Simulation summary

## N2H4* dissociation to NH2NH* + H* on NH/Mo(110) with 7.1 NH species/nm², in-plane cell area 1.12 nm²
r²SCAN+rVV10//rev-vdW-DF2 results
remark: the same calculation in rev-vdW-DF2 missed its lab check on clean surfaces' barriers; the layer has a lower arrangement that the search missed; the layer rearranges into a higher form than its reference, and a lower one may exist; the search may have missed a lower arrangement of the layer; any barrier to entering the layer is left out
transition-state level on the energy profile, with the gas-phase reactant as zero: -0.49 eV